DFT results

According to GGA-PBEsol, BaMgCu2 (R3m, #160) has a bulk resistivity × MFP, directional mean of 16.76 10⁻¹⁶ Ω m², a ρλ perpendicular to the c-axis of 14.41 10⁻¹⁶ Ω m², a c-axis resistivity scaling figure of merit (ρ_0λ) of 24.91 10⁻¹⁶ Ω m², a Poisson's ratio ν_H in the Hill approximation of 0.313, an isotropic aggregate V_P of 3.374 km s⁻¹ and a S-wave velocity of the polycrystalline material of 1.759 km s⁻¹.
According to GGA-PBEsol, SrMgCu2 (R-3m) has a bulk resistivity × MFP, directional mean of 12.08 10⁻¹⁶ Ω m², a ρλ perpendicular to the c-axis of 10.07 10⁻¹⁶ Ω m², a c-axis resistivity scaling figure of merit (ρ_0λ) of 20.11 10⁻¹⁶ Ω m², a Poisson's ratio ν_H in the Hill approximation of 0.307, an isotropic aggregate V_P of 3.904 km s⁻¹ and a S-wave velocity of the polycrystalline material of 2.059 km s⁻¹.
At the GGA-PBEsol level, HfAlC2 (P4/mmm, #123) shows a bulk resistivity × MFP, directional mean of 7.946 10⁻¹⁶ Ω m², a ρλ perpendicular to the c-axis of 10.17 10⁻¹⁶ Ω m², a c-axis resistivity scaling figure of merit (ρ_0λ) of 5.527 10⁻¹⁶ Ω m², a Poisson's ratio ν_H in the Hill approximation of 0.268, an isotropic aggregate V_P of 6.508 km s⁻¹ and a S-wave velocity of the polycrystalline material of 3.662 km s⁻¹.
According to GGA-PBEsol, Ta2AlC (R3m, #160) has a bulk resistivity × MFP, directional mean of 13.19 10⁻¹⁶ Ω m², a ρλ perpendicular to the c-axis of 9.687 10⁻¹⁶ Ω m², a c-axis resistivity scaling figure of merit (ρ_0λ) of 47.81 10⁻¹⁶ Ω m², a Poisson's ratio ν_H in the Hill approximation of 0.239, an isotropic aggregate V_P of 5.681 km s⁻¹ and a S-wave velocity of the polycrystalline material of 3.328 km s⁻¹. Experimentally, Ta2AlC (211 MAX phase, P63/mmc) has a Poisson's ratio of 0.2, a longitudinal speed of sound of 5350 m/s and a transverse speed of sound of 3250 m/s.
According to GGA-PBEsol, ZrHf2W (P4/mmm) has a bulk resistivity × MFP, directional mean of 6.402 10⁻¹⁶ Ω m², a ρλ perpendicular to the c-axis of 5.224 10⁻¹⁶ Ω m², a c-axis resistivity scaling figure of merit (ρ_0λ) of 11.66 10⁻¹⁶ Ω m², a Poisson's ratio ν_H in the Hill approximation of 0.331, an isotropic aggregate V_P of 3.814 km s⁻¹ and a S-wave velocity of the polycrystalline material of 1.916 km s⁻¹.
At the r²SCAN level, LaTi2Ga2 (I4/mmm, #139) shows a bulk resistivity × MFP, directional mean of 14.44 10⁻¹⁶ Ω m², a ρλ perpendicular to the c-axis of 18.45 10⁻¹⁶ Ω m² and a c-axis resistivity scaling figure of merit (ρ_0λ) of 10.07 10⁻¹⁶ Ω m².
According to GGA-PBEsol, TiCu2Si (P4/mmm) has a bulk resistivity × MFP, directional mean of 10.14 10⁻¹⁶ Ω m², a ρλ perpendicular to the c-axis of 10.67 10⁻¹⁶ Ω m², a c-axis resistivity scaling figure of merit (ρ_0λ) of 9.216 10⁻¹⁶ Ω m², a Poisson's ratio ν_H in the Hill approximation of 0.298, an isotropic aggregate V_P of 6.248 km s⁻¹ and a S-wave velocity of the polycrystalline material of 3.351 km s⁻¹.
At the GGA-PBEsol level, VCu2Zn (P4/mmm) shows a bulk resistivity × MFP, directional mean of 6.888 10⁻¹⁶ Ω m², a ρλ perpendicular to the c-axis of 5.595 10⁻¹⁶ Ω m², a c-axis resistivity scaling figure of merit (ρ_0λ) of 12.81 10⁻¹⁶ Ω m², a Poisson's ratio ν_H in the Hill approximation of 0.340, an isotropic aggregate V_P of 5.351 km s⁻¹ and a S-wave velocity of the polycrystalline material of 2.636 km s⁻¹.
According to GGA-PBEsol, YScCu2 (P4/mmm) has a bulk resistivity × MFP, directional mean of 11.26 10⁻¹⁶ Ω m², a ρλ perpendicular to the c-axis of 10.39 10⁻¹⁶ Ω m², a c-axis resistivity scaling figure of merit (ρ_0λ) of 13.55 10⁻¹⁶ Ω m², a Poisson's ratio ν_H in the Hill approximation of 0.316, an isotropic aggregate V_P of 4.764 km s⁻¹ and a S-wave velocity of the polycrystalline material of 2.472 km s⁻¹.
At the GGA-PBEsol level, LaZnPN (R3m) shows a bulk resistivity × MFP, directional mean of 13.22 10⁻¹⁶ Ω m², a ρλ perpendicular to the c-axis of 12.89 10⁻¹⁶ Ω m², a c-axis resistivity scaling figure of merit (ρ_0λ) of 13.92 10⁻¹⁶ Ω m², a Poisson's ratio ν_H in the Hill approximation of 0.356, an isotropic aggregate V_P of 4.733 km s⁻¹ and a S-wave velocity of the polycrystalline material of 2.239 km s⁻¹.
At the GGA-PBEsol level, MgSc2In (P4/mmm, #123) shows a bulk resistivity × MFP, directional mean of 15.99 10⁻¹⁶ Ω m², a ρλ perpendicular to the c-axis of 14.31 10⁻¹⁶ Ω m², a c-axis resistivity scaling figure of merit (ρ_0λ) of 20.90 10⁻¹⁶ Ω m², a Poisson's ratio ν_H in the Hill approximation of 0.248, an isotropic aggregate V_P of 5.135 km s⁻¹ and a S-wave velocity of the polycrystalline material of 2.973 km s⁻¹.
According to GGA-PBEsol, Y2AsTe (R-3m, #166) has a bulk resistivity × MFP, directional mean of 19.56 10⁻¹⁶ Ω m², a ρλ perpendicular to the c-axis of 16.29 10⁻¹⁶ Ω m², a c-axis resistivity scaling figure of merit (ρ_0λ) of 32.68 10⁻¹⁶ Ω m², a Poisson's ratio ν_H in the Hill approximation of 0.246, an isotropic aggregate V_P of 4.703 km s⁻¹ and a S-wave velocity of the polycrystalline material of 2.728 km s⁻¹.
According to GGA-PBEsol, Hf2InN (R-3m, #166) has a bulk resistivity × MFP, directional mean of 17.34 10⁻¹⁶ Ω m², a ρλ perpendicular to the c-axis of 17.35 10⁻¹⁶ Ω m², a c-axis resistivity scaling figure of merit (ρ_0λ) of 17.33 10⁻¹⁶ Ω m², a Poisson's ratio ν_H in the Hill approximation of 0.267, an isotropic aggregate V_P of 4.658 km s⁻¹ and a S-wave velocity of the polycrystalline material of 2.625 km s⁻¹.
At the GGA-PBEsol level, copper aluminium ditelluride (R-3m, #166) shows a bulk resistivity × MFP, directional mean of 13.40 10⁻¹⁶ Ω m², a ρλ perpendicular to the c-axis of 13.65 10⁻¹⁶ Ω m², a c-axis resistivity scaling figure of merit (ρ_0λ) of 12.92 10⁻¹⁶ Ω m², a Poisson's ratio ν_H in the Hill approximation of 0.313, an isotropic aggregate V_P of 4.188 km s⁻¹ and a S-wave velocity of the polycrystalline material of 2.184 km s⁻¹.
According to r²SCAN, Al2Ir (Pmmm) (remark: doubtful) has a bulk resistivity × MFP, directional mean of 13.90 10⁻¹⁶ Ω m².
At the GGA-PBEsol level, TiPdGe (P-6m2, #187) shows a bulk resistivity × MFP, directional mean of 16.20 10⁻¹⁶ Ω m², a ρλ perpendicular to the c-axis of 31.06 10⁻¹⁶ Ω m², a c-axis resistivity scaling figure of merit (ρ_0λ) of 8.280 10⁻¹⁶ Ω m², a Poisson's ratio ν_H in the Hill approximation of 0.324, an isotropic aggregate V_P of 5.496 km s⁻¹ and a S-wave velocity of the polycrystalline material of 2.804 km s⁻¹.
At the GGA-PBEsol level, NbWMo2 (P4/mmm, #123) shows a bulk resistivity × MFP, directional mean of 7.403 10⁻¹⁶ Ω m², a ρλ perpendicular to the c-axis of 7.360 10⁻¹⁶ Ω m², a c-axis resistivity scaling figure of merit (ρ_0λ) of 7.491 10⁻¹⁶ Ω m², a Poisson's ratio ν_H in the Hill approximation of 0.306, an isotropic aggregate V_P of 5.901 km s⁻¹ and a S-wave velocity of the polycrystalline material of 3.121 km s⁻¹.
According to GGA-PBEsol, Mo2VRh (P4/mmm, #123) has a bulk resistivity × MFP, directional mean of 7.864 10⁻¹⁶ Ω m², a ρλ perpendicular to the c-axis of 7.628 10⁻¹⁶ Ω m², a c-axis resistivity scaling figure of merit (ρ_0λ) of 8.383 10⁻¹⁶ Ω m², a Poisson's ratio ν_H in the Hill approximation of 0.377, an isotropic aggregate V_P of 5.932 km s⁻¹ and a S-wave velocity of the polycrystalline material of 2.638 km s⁻¹.
At the GGA-PBEsol level, lithium gallium ditelluride (R-3m, #166) shows a bulk resistivity × MFP, directional mean of 24.11 10⁻¹⁶ Ω m², a ρλ perpendicular to the c-axis of 18.42 10⁻¹⁶ Ω m², a c-axis resistivity scaling figure of merit (ρ_0λ) of 63.01 10⁻¹⁶ Ω m², a Poisson's ratio ν_H in the Hill approximation of 0.275, an isotropic aggregate V_P of 3.364 km s⁻¹ and a S-wave velocity of the polycrystalline material of 1.874 km s⁻¹.
At the GGA-PBEsol level, Mo2Al (I4/mmm, #139) shows a bulk resistivity × MFP, directional mean of 9.147 10⁻¹⁶ Ω m², a ρλ perpendicular to the c-axis of 9.960 10⁻¹⁶ Ω m², a c-axis resistivity scaling figure of merit (ρ_0λ) of 7.863 10⁻¹⁶ Ω m², a Poisson's ratio ν_H in the Hill approximation of 0.303, an isotropic aggregate V_P of 6.391 km s⁻¹ and a S-wave velocity of the polycrystalline material of 3.398 km s⁻¹.
According to GGA-PBEsol, NbZn2 (P6/mmm, #191) has a bulk resistivity × MFP, directional mean of 20.39 10⁻¹⁶ Ω m², a ρλ perpendicular to the c-axis of 47.87 10⁻¹⁶ Ω m², a c-axis resistivity scaling figure of merit (ρ_0λ) of 9.495 10⁻¹⁶ Ω m², a Poisson's ratio ν_H in the Hill approximation of 0.231, an isotropic aggregate V_P of 5.843 km s⁻¹ and a S-wave velocity of the polycrystalline material of 3.455 km s⁻¹.
At the GGA-PBEsol level, MgRhCu2 (I4/mmm) shows a bulk resistivity × MFP, directional mean of 10.30 10⁻¹⁶ Ω m², a ρλ perpendicular to the c-axis of 11.94 10⁻¹⁶ Ω m², a c-axis resistivity scaling figure of merit (ρ_0λ) of 8.089 10⁻¹⁶ Ω m², a Poisson's ratio ν_H in the Hill approximation of 0.371, an isotropic aggregate V_P of 4.943 km s⁻¹ and a S-wave velocity of the polycrystalline material of 2.240 km s⁻¹.
According to GGA-PBEsol, YPdAuAg (I-4m2, #119) has a bulk resistivity × MFP, directional mean of 16.05 10⁻¹⁶ Ω m², a ρλ perpendicular to the c-axis of 14.67 10⁻¹⁶ Ω m², a c-axis resistivity scaling figure of merit (ρ_0λ) of 19.78 10⁻¹⁶ Ω m², a Poisson's ratio ν_H in the Hill approximation of 0.352, an isotropic aggregate V_P of 3.935 km s⁻¹ and a S-wave velocity of the polycrystalline material of 1.880 km s⁻¹.
At the GGA-PBEsol level, SrPtSi2 (R-3m, #166) shows a bulk resistivity × MFP, directional mean of 17.81 10⁻¹⁶ Ω m², a ρλ perpendicular to the c-axis of 14.51 10⁻¹⁶ Ω m², a c-axis resistivity scaling figure of merit (ρ_0λ) of 32.76 10⁻¹⁶ Ω m², a Poisson's ratio ν_H in the Hill approximation of 0.343, an isotropic aggregate V_P of 4.298 km s⁻¹ and a S-wave velocity of the polycrystalline material of 2.103 km s⁻¹.